Calculations on the reaction Si2H6(g) → Si2H5* + H* (dissociative adsorption) at neighbouring atoms of two dimers in one row (bare Ge and bare Ge) on clean Ge(001)-2×1 (2.56 nm² cell) with r2SCAN+rVV10 yield a Si-Ge distance at the transition state (a bond that the reaction forms) of 2.73 Å, a H-Ge distance at the transition state (a bond that the reaction forms) of 1.80 Å, a Si-H distance at the transition state (a bond that the reaction breaks) of 1.75 Å and a lower bound on the transition state's imaginary frequency of 231 cm-1.